Within r²SCAN+rVV10, the reaction BH2* → BH* + H* (decomposition of an adsorbed fragment; the group's H moves to a surface Ge atom that is three or more bonds from its site, and its B atom bonds to a surface Ge atom that is two bonds from its site) at the two atoms of one dimer (Ge-BH2 and Ge-H) on otherwise bare Ge(001)-(2×1) strained −1.5% in plane (2.48 nm² cell) (remark: not checked against measurements; the surface rearranged as it relaxed) is found to have a reaction energy to the product, at the best site found of -0.05 eV. Within HSE, Ir on Nb's site in ferroelectric LiNbO3 (R3c) (remark: spin-orbit coupling matters here, and is left out; less sure for a partly filled d or f shell; the host's gap is unsure) is found to have a (-2/-1) level relative to the valence band maximum of 3.02 eV and a (-2/-1) level's depth below the conduction band minimum of 2.11 eV. Within GGA-PBEsol, an isolated Ga adatom on Mo(110) (remark: the same calculation in r2SCAN+rVV10 missed its lab check on metal adatoms) is found to have an adsorption energy referenced to the isolated gas-phase atom (negative if bound) of -3.815 eV. Within PBEsol ΔSCF on HSE06 geometries, a Zn atom (bonded to 4 O at 1.88 to 2.13 Å; 3.4 Å from the defect's centre; 4.0 Å into the amorphous InGaZn4O7 from the interface) at N on O's site with added H (charge +5; spin moment 1 μB; 6.7 Å into the amorphous InGaZn4O7 from the interface) in a stack of a-Al$_2$O$_3$/a-InGaZn$_4$O$_7$ stack (remark: atoms' shifts narrowly missed their lab check; one small model of the interface; includes a wider rearrangement of the stack; an unsure alignment; atoms move off their sites) is found to have an initial-state Zn 2p binding energy shift relative to the same atom in the defect-free structure of 1.48 eV and a core-hole screening contribution to the Zn 2p shift with respect to the same atom in the absence of the defect of -0.13 eV. A substitutional Ag impurity in diamond (carbon) (charge 0, spin 3/2, about Td symmetry, nucleus: C with 3 C at 1.49 Å and 1 Ag at 1.90 Å, 1.9 Å from the atom with the most spin, mean of 4 alike) was studied in HSE, where its smallest-magnitude principal value of the ¹³C hyperfine tensor equals 2.71 MHz, its intermediate-magnitude principal value of the ¹³C hyperfine tensor equals 2.71 MHz, its principal ¹³C hyperfine coupling constant of largest magnitude equals 53.5 MHz and its core contribution to A$_{iso}$(¹³C) equals -21.0 MHz. SiCl$_4$* dissociation to SiCl$_3$* + Cl* on the Si-terminated (011) surface of MnP-type RhSi, axes ordered b < a < c, with a precoverage of 12.6 Si per nm² (1.58 nm² cell) was studied in optB88-vdW//rev-vdW-DF2 (remark: the same calculation in rev-vdW-DF2 missed its lab check on clean surfaces' barriers; the search may have missed a lower arrangement of the layer; the saddle is mainly another motion than the bond's breaking; it binds differently on the clean surface), where its TS energy shift, covered minus clean surface, gas-referenced equals -0.40 eV. a shorted capacitor of polar (Pca21) Hf0.5Zr0.5O2 (001) between N-ended WN(0001) electrodes (8 cation planes thick, ordered alloy, NiAs-type WN strained to fit the film, abrupt single-domain model, polarization counted from cubic fluorite) was studied in PBEsol in Quantum ESPRESSO on r²SCAN+rVV10 geometries (remark: not checked against measurements; the electrode is strained by up to 7.2%; the relaxation didn't fully converge; an electrode reconstructed), where its out-of-plane electric field E$_{film}$ (negative if opposed to the polarization P) equals 10.6 MV/cm. Within r²SCAN, Co_Al at an (a+c)-type threading mixed dislocation in AlN (aluminium nitride) (P6$_3$mc) (Burgers vector 1/3⟨11-23⟩, line along [0001], glide plane (1-100), lowest core structure found, one defect per 10.0 Å of line) (remark: not checked against measurements) is found to have a charge transition level ε(+1/0) at the dislocation core, relative to the bulk VBM of 1.03 eV, a charge transition level ε(0/-1) at the dislocation core, relative to the bulk VBM of 2.30 eV, a charge transition level ε(-1/-2) at the dislocation core, relative to the bulk VBM of 2.97 eV, a Fermi level above the bulk VBM at which the defect in the bulk changes between charge states +1 and 0 of 0.55 eV, a Fermi level above the bulk VBM at which the defect in the bulk changes between charge states 0 and -1 of 1.86 eV and a Fermi level above the bulk VBM at which the defect in the bulk changes between charge states -1 and -2 of 4.73 eV. Be on Ga's site next to Fe on Ga's site in beta-Ga2O3 (C2/m) (charge -1, spin 5/2, on the Ga site with 4 O at a mean 1.84 Å and the Ga site with 6 O at a mean 2.00 Å, about C1 symmetry, nucleus: O with 2 Ga at 1.83 Å and 1 Fe at 1.97 Å, 1.97 Å from the atom with the most spin) was studied in r²SCAN on HSE06 geometries (remark: in a test radical the isotropic part was over 25% off the all-electron value), where its Fermi contact hyperfine coupling a$_{iso}$ of ¹⁷O equals -18.3 MHz and its A$_{dip}$(¹⁷O) (A∥ = A$_{iso}$ + 2A_dip) equals -2.03 MHz. Within ωB97X-D3(BJ), the gas-phase ligand redistribution reaction Si(CH$_3$)$_3$(N(CH$_3$)$_2$) + SiCl(CH$_3$)$_3$ → SiCl(CH$_3$)$_2$(N(CH$_3$)$_2$) + Si(CH$_3$)$_4$ is found to have an entropy change at 298 K and 1 bar from the separated reactants to the singlet activated complex of step 1 of 2 of -182.1 J/(mol K) and a change in zero-point energy from the free reactants to the transition state of step 1 of 2 on the singlet surface of 3.9 kJ/mol. Within RPBE, a single Ti adatom at a close-packed step of W(110) is found to have an energy change on moving from the terrace to the foot of the step of -0.587 eV. Within HSE06 on r²SCAN+rVV10 geometries, a van der Waals heterostructure of monolayer SnSe$_2$ on polar monolayer Al$_2$Se$_3$ (α-In$_2$Se$_3$ structure) (1×1 on 1×1 cells, the polar layer strained to fit, as the polar layer's dipole switches from away from SnSe2 to toward it) (remark: not checked against measurements) is found to have a valence-band offset shift Δ[E$_v$(SnSe$_2$) − E$_v$(polar layer)] of -1.869 eV, a change in conduction band alignment (CBM of SnSe$_2$ referenced to the polar layer's CBM) of -1.803 eV and a change in the mean on-site electrostatic potential of SnSe$_2$ referenced to that of the polar layer of 1.851 V. gaseous Ni(CO)3(PH3) (name: tricarbonyl(phosphine)nickel) was studied in G0W0@ωB97X-D3(BJ)//ωB97X-D3(BJ) (remark: not checked against measurements), where its ionization energy of occupied level 1, counted from the highest, degenerate levels grouped equals 8.0 eV, its ionization energy of occupied level 2, counted from the highest, degenerate levels grouped equals 8.0 eV, its ionization energy of occupied level 3, counted from the highest, degenerate levels grouped equals 9.0 eV, its ionization energy of occupied level 4, counted from the highest, degenerate levels grouped equals 11.8 eV, its ionization energy of occupied level 5, counted from the highest, degenerate levels grouped equals 14.3 eV and its ionization energy of occupied level 6, counted from the highest, degenerate levels grouped equals 14.6 eV. Within r²SCAN, O interstitial in an amorphous Ga-Zn mixed oxide (Ga:Zn = 1:2 by moles of metal) (Fermi level at the conduction band minimum, against ½O2) (remark: a learned potential made the glass; not checked against measurements, and a related check on crystals missed) is found to have a std. dev. of formation energy over sites, q = 0 of 0.26 eV and a std. dev. of formation energy over sites, q = -2 of 0.25 eV. Within rev-vdW-DF2, H adatom on Si-terminated IrSi(011) (axes b < a < c) at an P precoverage of 10.2 nm⁻² (1.57 nm² cell) (remark: the surface itself rearranges) is found to have a q$_{ads}$ (Bader) of -0.41 e, an adsorption-induced work function change of -0.01 eV and an ω$_{max}$ of the adsorbate (harmonic) of 2198 cm-1. Within r²SCAN, an O vacancy with 2 N in place of 2 O beside it near the interface of orthorhombic Hf0.5Zr0.5O2(100) on amorphous Al2O3 (0.0 Å into the amorphous Al2O3 from interface 1) (remark: one site in one model; shallow levels aren't counted; involves a charge at which two N have bonded as N2 or its anion; the defect moves or rebonds away from this site; a nearby site is lower; a lower state of another sort isn't counted; includes a wider rearrangement of the stack; its depth differs with its charge) is found to have an equilibrium defect charge state for E$_F$ at the orthorhombic Hf$_{0.5}$Zr$_{0.5}$O$_2$ VBM of 6 e and a favoured charge state with the Fermi level at the conduction band edge of orthorhombic Hf$_{0.5}$Zr$_{0.5}$O$_2$ of -2 e. O on Sb's site in AlSb (F-43m) (charge +1, O relaxed off the site, no free-carrier scattering, 1e20 defects/cm³) was studied in PBEsol (partly with r²SCAN force constants) + T-matrix and Boltzmann transport (remark: the same calculation in r2SCAN missed its lab check on dopants that give free carriers), where its average mass-only phonon-defect scattering rate at 0.5 THz equals 0.059 ns⁻¹, its average mass-only phonon-defect scattering rate at 1 THz equals 0.96 ns⁻¹, its average mass-only phonon-defect scattering rate at 1.5 THz equals 7.8 ns⁻¹, its average mass-only phonon-defect scattering rate at 2 THz equals 32 ns⁻¹ and its average mass-only phonon-defect scattering rate at 3 THz equals 130 ns⁻¹. Mg,Mo-codoped polar orthorhombic ZrO$_2$ (Pca2₁) with 6.25% Mg and 6.25% Mo on the cation sites (stress-free, one quasi-random Zr28Mg2Mo2O64 cell) was studied in r²SCAN+rVV10 (remark: not checked against measurements), where its direction-averaged optical permittivity equals 5.19. Within RPBE//rev-vdW-DF2, Al(CH$_3$)$_2$Cl on Al/Rh-terminated RhAl(110) with 7.9 preadsorbed CH$_3$ per nm² (1.01 nm² cell) (remark: the same calculation in rev-vdW-DF2 missed its lab check on clean surfaces) is found to have an E$_{ad}$ (negative = bound) of 0.16 eV. Substitutional Hf on the La site adjacent to a missing La atom in hexagonal lanthanum sesquioxide (charge -1, spin 1/2, about C1 symmetry, nucleus: La with 7 O at 2.35 to 2.77 Å, 2.5 Å from the atom with the most spin) was studied in HSE (remark: this charge is never the stable one; not fully relaxed; the isotropic part lacks core polarization), where its ¹³⁹La A-tensor principal component (smallest in magnitude) equals 19.8 MHz, its lanthanum-139 principal hyperfine constant A$_2$ (second largest in magnitude) equals 20.2 MHz and its largest-magnitude principal value of the HFC tensor A(¹³⁹La) equals 70.6 MHz. Within harmonic transition-state theory on rev-vdW-DF2, the reaction Si2H6* → SiH3SiH2* + H* on Si-terminated PtSi(011) (axes b < a < c) precovered with 5.1 F per nm² (1.58 nm² cell) (remark: this method missed its lab check on clean surfaces' barriers) is found to have a base-10 logarithm of the per-site reverse rate constant in s⁻¹ at 300 °C and unit coverages of 10.5. Within r²SCAN, a •N≡Ga3 dangling bond with an added H, near the interface of Si$_3$N$_4$ on polar-face GaN (1.1 Å into the GaN from interface 2, the N face, (000-1), of GaN against Si3N4) (remark: one site in one model; this method missed its lab check) is found to have a N-H bond length, charge state 0 of 1.024 angstrom, a harmonic ν(N-H) at charge state 0 of 3389 cm-1, an anharmonic N–H stretching frequency, charge state 0 of 3232 cm-1, a harmonic ω(N-D) at charge state 0 of 2476 cm-1 and a ν$_{anh}$(N-D), charge 0 of 2392 cm-1. One impact of a neutral 50 eV Ar atom on chlorine-terminated Si$_{0.5}$Ge$_{0.5}$ (100) in the 2×1 reconstruction with singly capped dimer atoms (incident along the normal, aimed at a point 0.1 Å from the highest atom, which is Cl, on a line that passes 0.10 Å from Cl 2.0 Å above the top and 0.75 Å from Ge at the top, slab at 0 K, depths below the host's highest atom, negative above it) was studied in r²SCAN molecular dynamics (remark: the slab is thin for this impact; one trajectory, not a mean), where its depth coordinate of the projectile at time 0.8 fs equals -5.71 angstrom, its depth coordinate of the projectile at time 5 fs equals -5.06 angstrom, its depth coordinate of the projectile at time 9.2 fs equals -4.41 angstrom, its depth coordinate of the projectile at time 13.5 fs equals -3.76 angstrom, its depth coordinate of the projectile at time 18.8 fs equals -3.14 angstrom and its depth coordinate of the projectile at time 20 fs equals -3.06 angstrom. Within DD-PBE0 on HSE06 geometries, substitutional Mg on the Hf site adjacent to substitutional N on the O site in ferroelectric orthorhombic hafnium(IV) oxide (charge +2, spin 1/2, on the O site with 3 Hf at a mean 2.10 Å, about C1 symmetry, nucleus: N with 2 O at 1.34 to 1.36 Å, 1 Mg at 2.29 Å and 1 Hf at 2.31 Å, part of the defect and with the most spin) (remark: the electron may be partly the host's own) is found to have an isotropic part of the nitrogen-14 hyperfine tensor of 33.2 MHz, a nitrogen-14 anisotropic hyperfine parameter (A∥ − a)/2 of 36.2 MHz, an e²Qq/h (¹⁴N) of 4.68 MHz and a Voronoi spin population of the atom of 0.589 electrons.